[PET-MAD-S 1.6 (machine-learned potential)] Sn2Pb3HgSe6 (C2/m) (remark: doubtful: the cell and its end members may not have kept one structure): formation energy referenced to the C2/m phases of Sn5HgSe6 and Pb5HgSe6 = 3.144 meV per atom